First-principles data

- Fe2MoO6 (Cc): r2SCAN+U atomic volume 10.8 Å³ per atom